TiPtAl (P63/mmc) was studied in WC, where its DOS within ~0.2 eV of E_F equals 0.688 states/eV per atom.

Within GGA-PBEsol, Pt2Cd (P-3m1) is found to have a DOS within ~0.2 eV of E_F of 0.536 states/eV per atom, an average Fermi velocity of 6.156 10⁵ m/s, a Drude plasma energy ħω_p averaged over directions of 6.316 eV, an ab-plane unscreened plasma frequency of 7.058 eV, an ω_p ∥ c of 4.475 eV and an orientation-averaged ρλ product of 8.765 10⁻¹⁶ Ω m².

monoclinic zirconium gallium sulfide (Zr2GaS4) (P2/m) was studied in HSE06, where its DOS within ~0.2 eV of E_F equals 0.303 states/eV per atom.

Sc2Si (P-3m1) was studied in optPBE-vdW, where its DOS within ~0.2 eV of E_F equals 1.313 states/eV per atom and its average Fermi velocity equals 1.874 10⁵ m/s.

In2Ga3N4Sb (R3m) was studied in r2SCAN+SOC, where its DOS within ~0.2 eV of E_F equals 0.109 states/eV per atom.

Within r2SCAN+SOC, tetragonal V-Ag-Ga compound VAgGa (P4/nmm) is found to have a DOS within ~0.2 eV of E_F of 0.454 states/eV per atom.

tetragonal Cu-Rh-Zn compound CuRh2Zn (I-4m2) (with the lattice vectors of IrRh2Zn) was studied in LDA, where its DOS within ~0.2 eV of E_F equals 1.316 states/eV per atom, its average Fermi velocity equals 1.871 10⁵ m/s and its highest spin magnetic moment among all atomic sites equals 0.000 Bohr magnetons.

tetragonal Nb-Cu-Al compound NbCuAl (P4/nmm) was studied in HSE06, where its DOS within ~0.2 eV of E_F equals 0.417 states/eV per atom.

Within HSE06, cubic zirconium monophosphide (ZrP) (Fm-3m) is found to have a DOS within ~0.2 eV of E_F of 0.382 states/eV per atom and an average Fermi velocity of 9.586 10⁵ m/s.

monoclinic ordered Zr0.5Ti0.5Te2 (C2/m) (+2.4% uniaxial strain parallel to [100]) was studied in rev-vdW-DF2, where its DOS within ~0.2 eV of E_F equals 0.415 states/eV per atom.

Within r²SCAN, monoclinic ordered In0.5GaAl0.5NAs (Pm) is found to have a DOS within ~0.2 eV of E_F of 0.121 states/eV per atom.

Within SOGGA, tetragonal calcium iridium cadmium carbide (Ca2IrCdC) (P4/mmm) is found to have a DOS within ~0.2 eV of E_F of 0.438 states/eV per atom.